Simulation summary

- AlMeCl2 adsorbed on Si(100)-(2×1), with one H on each dimer atom, associative (non-dissociative) adsorption at 0.85 nm⁻²: RPBE-D3//r²SCAN+rVV10 (remark: not checked against measurements; counts from the monomer, though the vapour can be largely dimers) adsorption energy (negative if bound) -0.58 eV
- NH₃ on hydroxylated wurtzite-phase ZnO(0001) carrying 5.6 μ-OH groups per nm², associative (non-dissociative) adsorption at 0.92 nm⁻²: RPBE-D3//r²SCAN+rVV10 (remark: not checked against measurements; the slab has an unscreened polarization field; a bond of the surface opens) adsorption energy (negative if bound) -1.34 eV
- H2O adsorbed on GaAs(110), with one OH on each top Ga and one H on each top As, coverage 0.74 per nm², intact: r²SCAN+rVV10 in VASP (remark: not checked against measurements; the surface is metastable, as it has a lower form; at best metastable, as a reacted form is lower in r2SCAN+rVV10) adsorption energy (negative if bound) -0.72 eV
- adsorbed SiH₂Cl₂ on β-Si₃N₄(0001) with surface densities of 6.0 nm⁻² NH₂ and 6.0 nm⁻² NH, associative (non-dissociative) adsorption at 0.67 nm⁻²: r²SCAN+rVV10 (remark: not checked against measurements) adsorption energy (negative if bound) -0.57 eV
- SiI₄* on Si-terminated t-MoSi₂(112): RPBE//rev-vdW-DF2 (remark: the same calculation in rev-vdW-DF2 missed its lab check; an adsorbate has partly split; some starts fell apart, so it may be short-lived) adsorption energy (negative if bound) -0.79 eV, formation energy (against HI(g), SiH4(g) and H2(g)) -3.11 eV
- MoOCl₄ on the (0001) face of low-quartz SiO₂ bearing 9.7 geminal silanol groups per nm², associative (non-dissociative) adsorption at 0.70 nm⁻²: RPA+rSE@PBEsol//r²SCAN+rVV10 (remark: not checked against measurements) adsorption energy (negative if bound) -0.83 eV
- CHCOH adsorbate on Ru(101̄1): rev-vdW-DF2 (remark: this method missed its lab check) adsorption energy (negative if bound) -3.97 eV, formation energy (against CH4(g), H2O(g) and H2(g)) 1.53 eV
- CH₃ adsorbate on Rh(211): RPBE//rev-vdW-DF2 (remark: the same calculation in rev-vdW-DF2 missed its lab check) adsorption energy (negative if bound) -1.88 eV, formation energy (against CH4(g) and H2(g)) 0.49 eV
- MoOCl4 adsorbed on bare α-Al2O3(0001), coverage 0.73 per nm², intact: RPBE-D3//r²SCAN+rVV10 (remark: not checked against measurements; partly dissociated, with a bond stretched by over 18%; a bond of the surface opens) adsorption energy (negative if bound) -2.88 eV
- MoOI₃/Mo₃Si(110) (Si-terminated): rev-vdW-DF2 (remark: this method missed its lab check) adsorption energy (negative if bound) -4.22 eV, formation energy (against Mo(s), HI(g), H2O(g) and H2(g)) -4.96 eV
- Al(CH₃)₃/Al₃Ti(110) (Al-terminated): r²SCAN+rVV10//rev-vdW-DF2 (remark: the same calculation in rev-vdW-DF2 missed its lab check; some starts fell apart, so it may be short-lived) adsorption energy (negative if bound) -1.12 eV, formation energy (against Al(s), CH4(g) and H2(g)) 1.05 eV
- atomic Cl adsorbed on Mo(110), with half a layer of O in threefold hollows (2×1), coverage 0.89 per nm²: r²SCAN+rVV10 in VASP (remark: not checked against measurements) adsorption energy (negative if bound) -3.95 eV, adsorption energy (against half a free Cl2 molecule) -2.66 eV
- clean amorphous InGaZnO₄ with adsorbed F₂, associative (non-dissociative) adsorption at 0.86 nm⁻²: HSE06-D3//r²SCAN+rVV10 (remark: not checked against measurements; one small patch, and a learned potential made the glass; at best metastable, as a reacted form is lower in r2SCAN+rVV10) adsorption energy (negative if bound) -0.05 eV
- HfCl₄ adsorption on fluorinated bixbyite Y₂O₃(111), bridging F coverage 3.1 nm⁻², associative (non-dissociative) adsorption at 0.52 nm⁻²: ωB97M-V//r²SCAN+rVV10 (remark: not checked against measurements; partly dissociated, with a bond stretched by over 18%) adsorption energy (negative if bound) -3.37 eV
- MgCp2 adsorbed on TiN(111), with a full layer of O in the places of the next N, and H on one O in three, coverage 1.08 per nm², intact: r²SCAN+rVV10 (remark: not checked against measurements; an idealized termination) adsorption energy (negative if bound) -0.75 eV
- HBr on the (101) face of fluorinated anatase TiO₂ with 5.2 terminal F and 5.2 bridging F per nm², associative (non-dissociative) adsorption at 0.86 nm⁻²: ωB97M-V//r²SCAN+rVV10 (remark: not checked against measurements) adsorption energy (negative if bound) -0.20 eV
- AlH₂I* on Al/Co-terminated CoAl(110): optB88-vdW//rev-vdW-DF2 (remark: the same calculation in rev-vdW-DF2 missed its lab check; some starts fell apart, so it may be short-lived) adsorption energy (negative if bound) -3.43 eV, formation energy (against Al(s), HI(g) and H2(g)) -3.68 eV
- adsorbed SiF₄ on Ir(211) with preadsorbed Si at 16.4 atoms/nm², periodic surface cell of 1.09 square nanometres: r²SCAN+rVV10//rev-vdW-DF2 (remark: the same calculation in rev-vdW-DF2 missed its lab check on clean surfaces; the surface itself rearranges; the layer rearranges into a lower form than its reference; the layer is metastable) adsorption energy (negative if bound) -0.48 eV, change in adsorption energy from the clean surface (positive if weaker) -0.10 eV
- SiMe2(NMe2)2 adsorbed on bare monoclinic HfO2(-111), associative (non-dissociative) adsorption at 0.76 nm⁻²: RPBE-D3//r²SCAN+rVV10 (remark: not checked against measurements; at best metastable, as a reacted form is lower in r2SCAN+rVV10) adsorption energy (negative if bound) -1.54 eV
- Al(CH₃)F₂* on Al/Ni-terminated NiAl(110): rev-vdW-DF2 (remark: this method missed its lab check) adsorption energy (negative if bound) -1.74 eV, formation energy (against Al(s), CH4(g), HF(g) and H2(g)) -3.79 eV
- N₂H₄ adsorbed on freestanding monolayer h-BN, associative (non-dissociative) adsorption at 0.74 nm⁻²: HSE06-D3//r²SCAN+rVV10 (remark: not checked against measurements) adsorption energy (negative if bound) -0.22 eV
- NMe3 adsorbed on Co(0001), with a full layer of H in fcc hollows, associative (non-dissociative) adsorption at 1.19 nm⁻²: vdW-DF2 (remark: not checked against measurements; at best metastable, as a reacted form is lower in r2SCAN+rVV10) adsorption energy (negative if bound) -0.48 eV
- Al(N(CH3)2)2(EtCp) adsorbed on Al-terminated RuAl(100): r²SCAN+rVV10//rev-vdW-DF2 (remark: the same calculation in rev-vdW-DF2 missed its lab check) adsorption energy (negative if bound) -3.27 eV, formation energy (against Al(s), CH4(g), NH3(g) and H2(g)) 8.43 eV
- pyridine adsorbed on fluorinated β-Ga2O3(010), with 2.9 terminal F and 8.7 bridging F per nm², associative (non-dissociative) adsorption at 0.73 nm⁻²: r²SCAN+rVV10 (remark: not checked against measurements; the surface is metastable, as it has a lower form) adsorption energy (negative if bound) -2.16 eV